DFT results

compound & system & theory & remark & result \\
\hline
clean (110) surface of tungsten & reaction hexyne → C6H9* + H* (by C-H scission; hexyne = 3-hexyne), 1.13 nm² supercell & optB88-vdW//r2SCAN+rVV10 & r2SCAN+rVV10 missed its lab check on barriers & activation energy from the adsorbed state 0.55 eV; apparent barrier (transition state vs. separated reactants) -3.75 eV \\
gas-phase dissociative ionization e⁻ + RuMeCl3 → RuCl3 + CH3⁺ + 2 e⁻ & - & PBE0-D3(BJ)//ωB97X-D3(BJ) & not checked against measurements; a ground state's spin is unsure & thermochemical reaction threshold ΔE(0 K) 11.98 eV \\
gas-phase reaction Sn(tBu)(NMe2)3 + HF → SnF(NMe2)3 + isobutane & - & ωB97M(2)//PBE0-D3(BJ) & not checked against measurements & reaction enthalpy at 298 K -92.2 kJ mol⁻¹ \\
W at the Σ13 (31-40)[0001] symmetric tilt grain boundary in hcp Ru & A = 0.83 nm² per solute & RPBE & only its sign in r2SCAN was checked against measurements; the host has moments that may be an artifact & Rice-Wang change in work of separation per solute atom, solute left in its as-cleaved position (negative if embrittling) 0.47 eV \\